{"compound": "Au2Cr", "space_group": "I4/mmm", "system": "neutral Au(Cr) center, 24 atoms per supercell", "method": "r2SCAN", "average outward relaxation of the first-neighbor shell around the defect [Å]": 0.033, "largest host-atom relaxation distance [Å]": 0.037}